Simulation summary

According to scalar-relativistic r²SCAN, an isolated pair of neutral Pd and Lu atoms (lowest electronic state found, classical scattering by the repulsive part of the potential, by centre-of-mass energy) (remark: not checked against measurements) has a σ$_{MT}$(E = 100 eV) of 4.77 Å², a σ$_{MT}$(E = 300 eV) of 3.20 Å², a σ$_{MT}$(E = 1000 eV) of 1.91 Å² and a σ$_{MT}$(E = 3000 eV) of 1.08 Å².